Calculated properties

intermetallic Ti₂MoAl (space group No. 123); DFT (r2SCAN); colour CIELAB (L*) 79; colour CIELAB (a*) 0.00; colour CIELAB (b*) 2; colour CIELAB (C*) 2
Hf₃GeCN (space group No. 164); DFT (r2SCAN); colour CIELAB (L*) 81; colour CIELAB (a*) -3; colour CIELAB (b*) 5; colour CIELAB (C*) 6
intermetallic Mg₃RhBi (space group No. 6); DFT (r2SCAN); colour CIELAB (L*) 79; colour CIELAB (a*) 1; colour CIELAB (b*) 2; colour CIELAB (C*) 2
Pd5GeSi (space group P4/mmm); DFT (r2SCAN); colour CIELAB (L*) 83; colour CIELAB (a*) 2; colour CIELAB (b*) 2; colour CIELAB (C*) 3
AgScTe3 (space group P21/m); r2SCAN+rVV10; colour CIELAB (L*) 71; colour CIELAB (a*) -2; colour CIELAB (b*) -2; colour CIELAB (C*) 3
NbRh2Pt (space group P4/mmm); DFT (r2SCAN); colour CIELAB (L*) 83; colour CIELAB (a*) 1; colour CIELAB (b*) -2; colour CIELAB (C*) 3
Sn4Te2SeS (space group P2/m); r2SCAN+rVV10; colour CIELAB (L*) 86; colour CIELAB (a*) 3; colour CIELAB (b*) 1; colour CIELAB (C*) 3
intermetallic Mg₃In₃Sn₂ (space group No. 47); DFT (r2SCAN); colour CIELAB (L*) 92; colour CIELAB (a*) 0.00; colour CIELAB (b*) -1; colour CIELAB (C*) 1
europium germanide (EuGe) (space group No. 63); DFT (r2SCAN); colour CIELAB (L*) 67; colour CIELAB (a*) 0.00; colour CIELAB (b*) -5; colour CIELAB (C*) 5
intermetallic Mg₄Ir₂In₅ (space group No. 10); DFT (r2SCAN); colour CIELAB (L*) 87; colour CIELAB (a*) 0.00; colour CIELAB (b*) 4; colour CIELAB (C*) 4
intermetallic Zr₃MoRh₂ (space group No. 123); DFT (r2SCAN); colour CIELAB (L*) 79; colour CIELAB (a*) 1; colour CIELAB (b*) 3; colour CIELAB (C*) 3
intermetallic Pt₃CuAl (space group No. 63); DFT (r2SCAN); colour CIELAB (L*) 81; colour CIELAB (a*) 1; colour CIELAB (b*) 5; colour CIELAB (C*) 6